compound  space group  method  volume [Å³/atom]
CoCu  P-6m2  EAM (force field)  11.5